Simulation summary

- gaseous Si(NMe2), name: (dimethylamido)silicon: binary-encounter-Bethe (BEB) theory on Hartree-Fock orbitals with an ωB97M-V threshold (remark: not checked against measurements) total electron-impact ionization cross section at 8 eV 0.560 Å², total electron-impact ionization cross section at 10 eV 1.14 Å², total electron-impact ionization cross section at 12 eV 1.99 Å², total electron-impact ionization cross section at 15 eV 3.24 Å², total electron-impact ionization cross section at 20 eV 5.63 Å², total electron-impact ionization cross section at 30 eV 8.94 Å²
- gaseous GeMe2Br, name: bromodimethylgermanium: binary-encounter-Bethe (BEB) theory on Hartree-Fock orbitals with an ωB97M-V threshold (remark: not checked against measurements) total electron-impact ionization cross section at 8 eV 0.0153 Å², total electron-impact ionization cross section at 10 eV 0.339 Å², total electron-impact ionization cross section at 12 eV 0.945 Å², total electron-impact ionization cross section at 15 eV 2.67 Å², total electron-impact ionization cross section at 20 eV 5.88 Å², total electron-impact ionization cross section at 30 eV 10.1 Å²